Simulation summary

Task: estimate the rev-vdW-DF2//r2SCAN+rVV10 result for H2O adsorbed on a full inhibitor layer of CF3COOH (bound by CF3COOH → C2O2F3* + ½ H2; 6.3 per nm²) on clean ruthenium (0001) surface (1.57 nm² cell) (remark: r2SCAN+rVV10 missed its lab check on layers' densities and losses).
Answer: adsorption energy for molecular (undissociated) adsorption, negative if favourable -1.07 eV

Q: What does rev-vdW-DF2//r2SCAN+rVV10 give for RuO4 adsorbed on Si(110), with one H on each top Si atom (1.25 nm² cell) (remark: not checked against measurements; a lower, reacted state exists; an electron probably moves on adsorption)?
A: The adsorption energy for molecular (undissociated) adsorption, negative if favourable is -0.31 eV.

Task: estimate the r2SCAN+rVV10 result for MoCl5 adsorbed on a full inhibitor layer of 3-hexyne (bound by hexyne + H* → C6H11*; 2.7 per nm²), less one molecule per cell, on a-WO₃ with 4.1 OH/nm² (W native oxide model) (1.46 nm² cell) (remark: not checked against measurements; one patch of a glass that a learned potential made).
Answer: adsorption energy for molecular (undissociated) adsorption, negative if favourable -0.93 eV

Q: What does optB88-vdW//r2SCAN+rVV10 give for (tert-butylimido)tris(dimethylamido)tantalum adsorbed on a full inhibitor layer of butanethiol (bound by BuSH → C4H9S* + ½ H2; 6.1 per nm²) on clean tungsten (110) surface (1.48 nm² cell) (remark: not checked against measurements)?
A: The adsorption energy for molecular (undissociated) adsorption, negative if favourable is -0.80 eV.